First-principles data

Q: What does r²SCAN+rVV10 give for a freestanding Hf0.5Zr0.5O2 membrane with (100) faces and 8 cation layers, derived from the tetragonal P42/nmc polymorph (indexed with a = 3.6 Å, b = 3.6 Å, c = 5.2 Å, Hf and Zr on alternating planes, each surface with 3 × (2 F in place of one O) per 37 Å²) (remark: not checked against measurements; it may have no barrier to the lower form; only metastable; the k-mesh can miss a band edge)?
A: The ionization energy of the surface with the higher vacuum level is 9.84 eV, the E_vac − E_VBM at the surface with the lower E_vac is 9.18 eV, the EA (higher-vacuum-level surface) is 5.19 eV, the EA (lower-vacuum-level face) is 4.54 eV and the calculated band-gap energy (counting any surface states) is 4.7 eV.

Task: estimate the transition-state theory on rev-vdW-DF2//r²SCAN+rVV10 result for the reaction [C6H5N]H* + MoCl5 → [C6H5N]MoCl4* + HCl at a full inhibitor layer of aniline (bound by aniline → C6H6N* + H*; 1.4 per nm²) on dried a-SiO2 substrate with strained Si exposed at the surface and free OH at 1.4 groups/nm² (1.45 nm² periodic slab, gas held at 10 Pa) (remark: not checked against measurements; one patch of a glass that a learned potential made; the slab has a lower form; with estimated vibrations).
Answer: Arrhenius activation energy for reaction from the adsorbed state (400 °C) 1.65 eV, log10 of the first-order rate constant for reaction of the adsorbed species, in s⁻¹, at 400 °C 1.3, log10 of the backward rate constant (s⁻¹) at 400 °C 4.9, E_a,des of the gaseous product at 400 °C (Arrhenius) 0.40 eV, lg(k_des/s⁻¹) for gaseous product desorption, T = 400 °C 12.1 and log10 of the reaction probability at 400 °C -9.9

Task: estimate the HSE06 + a hydrogenic model with r²SCAN's band mass result for tantalum at an interstitial site in cubic SrTiO3 [Pm-3m, cubic] (remark: a lower state may be missing; spin-orbit coupling matters here, and is left out; less sure for a partly filled d or f shell; an unsure finite-size correction; the host's gap is unsure; this method missed its lab check).
Answer: trap level E_t − E_v (5+/4+) 3.31 eV and trap depth E_c − E_t (5+/4+) 0.03 eV

Q: What does r²SCAN+rVV10 give for a bilayer of WSSe (Se-W-S from the bottom) on WSe2 in AbA AbA stacking (stacking notation starts at the bottom, capitals mark anions, common in-plane lattice imposed on the layers) (remark: not checked against measurements)?
A: The energy relative to AbA BcB stacking is 65.49 meV per unit cell, the vertical separation between the closest atomic planes of neighboring layers is 3.878 Å and the electrostatic potential difference (vacuum above minus vacuum below) is -698.0 mV.

Task: estimate the HSE06 on r²SCAN+rVV10 geometries result for monoclinic P21/c ZrO2 with 3.12% cation-site Ca doping and 1.56% of O sites vacant for charge compensation (0 GPa, Zr31CaO63 quasirandom supercell, single configuration) (remark: not checked against measurements).
Answer: shift of the highest occupied level from its position in the polar Pca2_1 phase, using anion alignment 0.00 eV and E_CBM − E_CBM(polar Pca21 phase), aligned at the anions 0.17 eV

Q: What does DFT-HSE06 give for the O-site F dopant in low-density a-InGaZnO4 (5.53 g/cc) (E_F = CBM, chemical-potential references ½F2, ½O2) (remark: a learned potential made the glass; not checked against measurements; some of its traps are shallow in r2SCAN, and may ionise in a larger cell)?
A: The standard deviation of the defect formation energy across sites (q = -1) is 0.51 eV.

Task: estimate the RPBE on rescaled r²SCAN geometries result for a free-standing 0.76 nm diameter [110] nanowire of Al [Fm-3m] (8 atoms per repeat, 300 K, current along the wire) (remark: not checked against measurements).
Answer: ballistic conductance at E − E_F = -0.2 eV 10.3 G₀, ballistic conductance at E − E_F = -0.1 eV 10.5 G₀, ballistic conductance at E − E_F = +0.1 eV 11.8 G₀ and ballistic conductance at E − E_F = +0.2 eV 10.8 G₀

Q: What does r²SCAN-D4//ωB97X-D3(BJ) give for the electron-induced loss of a singly charged iodine cation from gas-phase SiHI2 leaving neutral SiHI and 2 free electrons (remark: not checked against measurements)?
A: The thermochemical onset at 0 K is 12.60 eV.

Task: estimate the rev-vdW-DF2 result for Ir(CH2CCH2) on Ir(111).
Answer: Bader net charge Q_ads -0.12 e, ΔWF on adsorption, 1.03 nm² per adsorbate -0.80 eV and largest harmonic frequency of the adsorbed species 3044 1/cm

Task: estimate the DFT-HSE06 result for wurtzite Al0.67Sc0.33N with Zn on 6.25% of the cation sites and compensating vacancies on 2.08% of the N sites (stress-free, one quasi-random Al29Sc16Zn3N47 cell).
Answer: longitudinal bulk acoustic wave velocity along the c axis, open circuit 8.47 km s⁻¹

Task: estimate the DFT-r2SCAN result for InP [F-43m] (in hydrostatic tension).
Answer: interatomic distance of the most elongated In-P neighbor pair at 10% average linear strain 2.813 Å, interatomic distance of the most elongated In-P neighbor pair at 12% average linear strain 2.864 Å, interatomic distance of the most elongated In-P neighbor pair at 14% average linear strain 2.916 Å, interatomic distance of the most elongated In-P neighbor pair at 16% average linear strain 2.967 Å and interatomic distance of the most elongated In-P neighbor pair at 18% average linear strain 3.018 Å

Q: What does HSE06 on r²SCAN+rVV10 geometries give for scandium-doped GaN, hexagonal BN-like polymorph with planarity enforced, 25% cation-site doping (Ga36Sc12N48 SQS supercell, one configuration, coherent with wurtzite (0001) at -2% biaxial strain) (remark: not checked against measurements)?
A: The energy above the wurtzite film is 507.6 meV per formula unit.

Q: What does rev-vdW-DF2//r²SCAN+rVV10 give for the removal of one surface atom as Ag(g) on bare Ag(100) following chlorine adsorption, 18.1 × 10¹⁴ cm⁻² Cl added (A = 1.33 nm² per surface cell) (remark: not checked against measurements; a rebuilt layer, which a real surface needn't reach; an upper bound)?
A: The E_removal (easiest site found, any ligands from the surface) is 3.49 eV.

Q: What does LAK on r²SCAN geometries give for an O atom (bonded to 2 In and 2 Zn; 3.06 Å from the defect) at an O vacancy (charge +2; the missing O was bonded to 1 In and 3 Zn; nearest metals In at 1.6 Å, Zn at 2.5 Å, Zn at 2.5 Å, Zn at 2.7 Å and Ga at 3.0 Å) in amorphous In-Ga-Zn oxide (In:Ga:Zn = 1:1:4) (remark: such values missed their lab check; a learned potential made the glass)?
A: The ¹⁷O QCC (C_Q) is -2.67 MHz.

Q: What does r²SCAN + transition-state theory with r²SCAN vibrations give for Zr adatom on C49 ZrSi2(001) (Si/Zr-terminated) (bulk-terminated surface) (remark: this method missed its lab check on pure metals' adatoms; its lowest form is Zr on Si's site plus Si adatom; a lower path may exist; uses lower magnetic states in which it wasn't relaxed; this ideal face wouldn't be stable in equilibrium)?
A: The log10 of the defect diffusivity along [100] in cm²/s at 300 °C is -14.1, the log10 of the surface mass-transport diffusivity δD (cm³/s) at 100 °C along [100], stoichiometric crystal is -53.8, the log10 of the surface mass-transport diffusivity δD (cm³/s) at 300 °C along [100], stoichiometric crystal is -38.4 and the log10 of the surface mass-transport diffusivity δD (cm³/s) at 400 °C along [100], stoichiometric crystal is -34.2.

Task: estimate the rev-vdW-DF2 result for CH3CH2CH3 adsorbate on Ni-terminated δ-Ni2Si(100) (lattice axes b < a < c) (remark: this method missed its lab check on binding energies).
Answer: harmonic-oscillator adsorption free energy at 10 Pa, 200 °C 0.60 eV, harmonic-oscillator adsorption free energy at 10 Pa, 300 °C 0.83 eV and harmonic-oscillator adsorption free energy at 10 Pa, 400 °C 1.06 eV

Q: What does DFT-PBEsol give for epsilon-NiIn [P6/mmm, hexagonal] (crystal structure from r2SCAN)?
A: The specific Sharvin conductance, (0001) plane is 0.922 ×10¹⁵ S/m², the specific Sharvin conductance, (10-10) plane is 0.340 ×10¹⁵ S/m², the specific Sharvin conductance, (11-20) plane is 0.344 ×10¹⁵ S/m² and the specific Sharvin conductance, (10-11) plane is 0.717 ×10¹⁵ S/m².

Task: estimate the r²SCAN with HSE06 band edges result for interstitial Ag in 4H-SiC [P63mc] (in the growth that favours it most, with chemical potentials relative to the elements of 0 eV for Ag) (remark: a lower state may be missing; an unsure finite-size correction; not checked against measurements).
Answer: energy of formation for net charge +3 with the electron chemical potential at the VBM 8.52 eV

Task: estimate the ωB97M-V//ωB97X-D3(BJ) result for the gas-phase dissociative ionization e⁻ + SnMeF3 → SnF3 + CH3⁺ + 2 e⁻ (remark: not checked against measurements).
Answer: thermochemical onset at 0 K 12.79 eV

Task: estimate the PBE0-D3(BJ) on r²SCAN+rVV10 geometries result for one Ne atom in glassy ZrO2 (bottleneck geometry for a single cell: centre to nearest atom of the empty glass 1.49 Å, shortest guest–glass separation Ne···O 2.19 Å) (remark: not checked against measurements; a learned potential made the glass; bonds of the glass change).
Answer: permeation energy barrier ΔE_perm (top of the easiest pathway through the glass, with the free gas as zero) 3.33 eV and overall diffusion barrier along the optimal minimum-energy path (MEP) through the glass, referenced to the lowest-energy site 2.94 eV

Task: estimate the r²SCAN+rVV10 result for one Pt atom on suspended single-layer h-BN with a double vacancy (remark: not checked against measurements; assumes that the spin changes freely; leaving the opening costs more).
Answer: penetration barrier through the sheet from the landing site 0.40 eV

Task: estimate the r²SCAN with spin–orbit coupling + Boltzmann transport with a constant mean free path result for SrPt2As2 [P4/nmm, tetragonal] (crystal structure from r2SCAN) (remark: the same calculation in r2SCAN missed its lab check; so anisotropic that a polycrystal's value can lie far from the mean).
Answer: ordinary Hall coefficient for B ∥ a and ω_cτ ≪ 1 at 295 K (R_H < 0 for electrons) 3.50 ×10⁻¹⁰ m³/C, weak-field ordinary Hall constant at 295 K for a c-axis field (positive if hole-like) -3.02 ×10⁻¹⁰ m³/C and directional mean of the ordinary Hall coefficient for ω_cτ ≪ 1 at 295 K (R_H < 0 for electrons) 1.33 ×10⁻¹⁰ m³/C

Q: What does RPBE on rescaled r²SCAN geometries give for a freestanding 1.71 nm thick membrane with (0001) surface orientation, made of Ru [P6_3/mmc, hexagonal] (8 atomic planes, ordered array of 7.9 O adatoms per nm² on the upper surface) (remark: not checked against measurements)?
A: The surface binding energy per adsorbed O atom with respect to ½ O2 (negative if favourable, not ZPE-corrected) is -2.37 eV.

Q: What does PBEsol ΔSCF on r²SCAN+rVV10 geometries give for a Cl atom (bonded to Ti, and to 3 Mo of the surface) of intact adsorbed TiCl4 on p(2×1)-O/Mo(110) (0.5 ML, threefold hollow) (surface coverage 0.89 nm⁻²) (remark: not checked against measurements; partly dissociated, with a bond stretched by over 18%; at best metastable, as a reacted form is lower)?
A: The Cl 2p3/2 BE shift (after adding the work function of the surface without adsorbates, reference: Cl attached to Ti in TiCl4 vapor) is -1.75 eV.

Task: estimate the DFT-HSE06 result for a carbon dopant on an aluminum site in ordered In0.125Al0.875N [Cm, monoclinic] (ordered-alloy cell, site 4b, N coordination number 4, mean interatomic distance to these N atoms 1.89 Å) (remark: the host's gap may be too narrow; this method missed its lab check).
Answer: trap level E_t − E_v (+/0) 3.35 eV, trap depth E_c − E_t (+/0) 1.20 eV, trap level E_t − E_v (0/-) 3.91 eV and trap depth E_c − E_t (0/-) 0.64 eV

Task: estimate the optB88-vdW//r²SCAN+rVV10 result for a full inhibitor layer of butyltrihydroxysilane (bound by Si(nBu)(OH)3 → SiC4H11O3* + ½ H2) on bare W(110) (1.48 nm² cell, 5.4 molecules per nm²) (remark: r2SCAN+rVV10 missed its lab check on layers' densities and losses; its electronic state is in doubt).
Answer: mean energy of reaction per molecule -2.64 eV and reaction energy for reinstating the most weakly bound molecule in the layer -2.56 eV

Task: estimate the rev-vdW-DF2//r²SCAN+rVV10 result for the reaction Ta(NMe2)5 → Ta(NMe2)4* + NMe2* (with one of the surface's OH pulled off it and onto the Ta, so that the unit has no bond to the surface; Ta(NMe2)5 = pentakis(dimethylamido)tantalum) on a-HfO2 with a surface OH coverage of 6.7 per nm² (slab cell with a surface area of 1.19 nm²) (remark: r2SCAN+rVV10 missed its lab check on barriers; one patch of a glass that a learned potential made).
Answer: apparent activation energy relative to the separated reactants 0.11 eV

Q: What does transition-state theory on rev-vdW-DF2//r²SCAN+rVV10 give for the reaction Hf(OtBu)4 → C16H35HfO4* + H* (by C-H scission; Hf(OtBu)4 = tetrakis(tert-butoxo)hafnium) at a full inhibitor layer of aniline (bound by aniline → C6H6N* + ½ H2; 5.4 per nm²) on clean Cu(111) (1.48 nm² periodic slab, gas held at 10 Pa) (remark: not checked against measurements; a surface atom is drawn up, over an unknown barrier; from a constrained structure, not a true saddle; with estimated vibrations)?
A: The log10 of the first-order rate constant for reaction of the adsorbed species, in s⁻¹, at 250 °C is -19.7.

Task: estimate the PBE0-D3(BJ)//ωB97X-D3(BJ) result for gaseous BaI2 (name: barium diiodide) (remark: not checked against measurements; probably a little low, as the bonds to iodine come out too short).
Answer: vertical first electron affinity 1.06 eV and first VDE of the corresponding monoanion 1.17 eV

Task: estimate the r²SCAN-D4//rev-vdW-DF2 result for solid Ga2(tmeda)(Me)6 (molecular crystal, space group P21/c, Z = 2 in the primitive cell) (remark: the same calculation in rev-vdW-DF2 missed its lab check on differences between like compounds).
Answer: static sublimation energy without vibrational contributions 116.5 kJ mol⁻¹, sublimation enthalpy ΔH_sub at 298 K 110.1 kJ mol⁻¹ and D4 vdW part of the vibrationless sublimation energy 68.7 kJ mol⁻¹

Task: estimate the HSE06 on r²SCAN geometries result for an extra Ag atom in amorphous Na2Si2O5 (charge -1, Fermi level at mid-gap, mean over cells' lowest sites) (remark: not checked against measurements; a learned potential made the glass).
Answer: solution energy relative to an isolated Ag atom 1.77 eV

Q: What does rev-vdW-DF2//r²SCAN+rVV10 give for the etch step *NbF + *F → NbF2(g) (the Nb is an adatom, and takes F from the terrace) on Nb(110) with a terrace F coverage of 0.8 nm⁻² (A = 1.23 nm² per surface cell) (remark: not checked against measurements)?
A: The reaction energy excluding product desorption is -0.42 eV.